Simulation summary

When an O atom (bonded to 3 In; to 4 In without the defect; 2.87 Å from the defect) at interstitial H (charge -1; as H on metal; nearest metals In at 1.9 Å, In at 1.9 Å, In at 3.2 Å, In at 3.2 Å and In at 3.5 Å) in amorphous In-Zn oxide (In:Zn = 5:1) is calculated with r²SCAN (remark: such values missed their lab check; a learned potential made the glass; usually not the lowest form at this charge; includes a lasting rearrangement of the glass), the quadrupole coupling C_Q of ¹⁷O is 3.00 MHz and the field-gradient asymmetry η is 0.52.
We ran LAK on r2SCAN geometries on an O atom (bonded to 1 In, 1 Ga and 2 Zn; 3.98 Å from the defect) at an O vacancy with one H 2.3 Å away (charge -1; as H on metal; the missing O was bonded to 3 In and 1 Ga; the metals nearest to the vacant site are In at 1.9 Å, In at 1.9 Å, Ga at 2.1 Å, In at 2.6 Å and Ga at 3.6 Å) in InGaZnO4 in the amorphous phase (remark: such values missed their lab check; a learned potential made the glass; it may ionize in a larger cell; metals trap two of the electrons, and in HSE06 such forms are almost never as stable as charge +1) and found that its quadrupole coupling C_Q of ¹⁷O is 2.10 MHz.
We ran HSE06 on r2SCAN geometries on an O atom (bonded to 3 Ga; 3.80 Å from the defect) at an O vacancy holding two H (charge +2; as one H on metal and a hydroxyl; the missing O was bonded to 1 In, 1 Ga and 1 Zn; nearest metals Ga at 2.0 Å, In at 2.2 Å, Zn at 2.2 Å, Ga at 3.2 Å and Ga at 3.8 Å) in amorphous In-Ga-Zn oxide (In:Ga:Zn = 1:4:1) (remark: such values missed their lab check; a learned potential made the glass) and found that its quadrupole coupling C_Q of ¹⁷O is 5.37 MHz.
When an O atom (bonded to 4 In; 3.84 Å from the defect) at interstitial H (charge -1; as H on metal; nearest metals In at 1.9 Å, In at 1.9 Å, Ga at 2.6 Å, In at 3.2 Å and Ga at 3.3 Å) in amorphous In-Ga mixed oxide with a molar In-to-Ga ratio of 2:1 is calculated with r²SCAN (remark: such values missed their lab check; a learned potential made the glass; usually not the lowest form at this charge; includes a lasting rearrangement of the glass), the quadrupole coupling C_Q of ¹⁷O is 1.94 MHz and the field-gradient asymmetry η is 0.76.
When an O atom (bonded to 3 In at 2.13 to 2.18 Å) in amorphous In-Zn oxide (In:Zn = 2:1) (defect-free, quenched sample 3) is calculated with HSE06 on r2SCAN geometries (remark: such values missed their lab check; a learned potential made the glass), the quadrupole coupling C_Q of ¹⁷O is 3.53 MHz.
When an O atom (bonded to 2 Ga and 1 Zn; 3.57 Å from the defect) at interstitial H (charge +1; as a hydroxyl; nearest metals Ga at 2.4 Å, Zn at 2.5 Å, Ga at 2.5 Å, Ga at 2.6 Å and Zn at 3.3 Å) in amorphous Ga-Zn mixed oxide with a molar Ga-to-Zn ratio of 2:1 is calculated with r²SCAN (remark: such values missed their lab check; a learned potential made the glass), the quadrupole coupling C_Q of ¹⁷O is 5.47 MHz and the field-gradient asymmetry η is 0.37.
When an O atom (bonded to 1 Ga and 2 Zn; 3.11 Å from the defect) at interstitial H (charge +1; as a hydroxyl; nearest metals Zn at 2.4 Å, Zn at 2.5 Å, Zn at 2.5 Å, Zn at 2.6 Å and Zn at 2.6 Å) in amorphous Ga-Zn mixed oxide with a molar Ga-to-Zn ratio of 1:5 is calculated with LAK on r2SCAN geometries (remark: such values missed their lab check; a learned potential made the glass), the quadrupole coupling C_Q of ¹⁷O is 5.64 MHz.
We ran LAK on r2SCAN geometries on an O atom (bonded to 2 Ga and 1 Zn; 2.78 Å from the defect) at an O vacancy holding one H (charge -1; as H on metal; the missing O was bonded to 2 Ga and 1 Zn; nearest metals Ga at 1.4 Å, Ga at 2.0 Å, Zn at 2.0 Å, Ga at 3.3 Å and Ga at 3.5 Å) in amorphous Ga-Zn mixed oxide with a molar Ga-to-Zn ratio of 1:1 (remark: such values missed their lab check; a learned potential made the glass; metals trap two of the electrons; includes a lasting rearrangement of the glass) and found that its quadrupole coupling C_Q of ¹⁷O is 5.32 MHz.